Compound & System & Method & Remark & Reaction energy of filling the O vacancy (negative if favourable) (from ½F2, charge 0 when empty and +1 when filled, Fermi level at the conduction band minimum) [eV] & Reaction energy of filling the O vacancy (negative if favourable) (from ½F2, charge +2 when empty and +1 when filled, Fermi level at the conduction band minimum) [eV] \\
\hline
F_O defect in melt-quenched amorphous InGaZnO4 (quench rate: 270 K/ps) & O site originally coordinated by Ga (1.82 Å) and two In (2.13 and 2.18 Å) & HSE06 & a learned potential made the glass; not checked against measurements; one site in one model & -4.36 & -4.67 \\